SevenNet-l3i5 (machine-learned potential) gives a substitutional Mn impurity at the Ni site (8-fold site) in Ge4 Ni3 Ti1 Y2 in No. 115 (1 in every 12 substituted) a substitution energy of 0.64 eV.

PET-OMat-S (machine-learned potential) predicts that Hf substituting for Ti in MgScTiS4 in Imma (1 in 4) has a substitution energy of -0.75 eV.

PET-MAD-S 1.6 (machine-learned potential) predicts that a substitutional Hf impurity at the Sc site in ordered Sc$_{0.25}$In$_{0.5}$Al$_{0.25}$N in No. 38 (1 in every 4 substituted) has a substitution energy of -0.55 eV.

DFT (LDA) gives a substitutional Bi impurity at the Te site in S4 Sn1 Te1 in No. 31 (1 in every 4 substituted) (remark: doubtful: it includes the strain energy of another functional's geometry) a substitution energy of -0.31 eV.